Computed values

PtTiNb2S8 (space group P3m1)
functional: HSE06+D3(BJ)
density of states within about 0.4 eV of the Fermi level: 0.267 states/eV per atom

CoPtCu12 (space group R-3)
functional: EAM (force field)
remark: not the ground state
volume: 11.7 Å³ per atom

Na5Co2S4Br (space group I4mm), neutral Va_Na center (14-fold site), 36-atom supercell
functional: r²SCAN
remark: doubtful
net spin moment of the cell: 0.320 μB
largest spin moment on one atom: 2.352 μB

PbF3, (001) film, roughly 9 Å in thickness, outermost F sites occupied by Cl
functional: HSE06
ionization energy: 8.51 eV

SiTe (space group Cmc2_1), Sn_Si center, substituted fraction x = 1/24
functional: HSE06+D3(BJ)
calculated widest gap near the Fermi level: 1.265 eV
calculated gap between filled and empty levels: 1.265 eV
experiment: undoped SiTe (amorphous): optical gap = 1.24 eV (mobility edge to mobility edge transition, pump-probe reflectivity)

KAuCdSe2 (space group P-1), neutral Au interstitial, 30-atom cell, from the pure elements
functional: r²SCAN
formation energy: 1.83 eV

GaAl2AsSb2 (space group I-4m2), (100) surface, 6.4-Å-thick slab
functional: HSE06
surface energy: 0.67 J/m²

Li2YBiTe4 (space group P2/m), neutral Y vacancy, 32-atom cell
functional: r²SCAN
remark: doubtful: the moment doesn't fit the electron count, so bands are partly filled on this k-mesh
net spin moment of the cell: 2.704 μB
largest spin moment on one atom: 0.318 μB

PuBi (space group Fm-3m)
functional: BEEF-vdW
remark: not the ground state
magnetic moment: 2.55 μB per atom

Cd3HgS3Te (space group Pmm2), P substituting for S (site 2 of 3), 1 in 12
functional: DD-RSH-CAM
calculated gap between filled and empty levels: 0.000 eV

TiCrCl6, sheet
functional: SOGGA
electron affinity: 4.94 eV

SrRhPdP2 (space group I-4m2)
functional: MACE-MPA-0 (machine-learned potential)
shear modulus (Hill average): 37.28 GPa
Young's modulus (Hill average): 99.47 GPa
elastic constant C11: 142.0 GPa
elastic constant C12: 65.86 GPa
elastic constant C13: 83.22 GPa
elastic constant C33: 155.1 GPa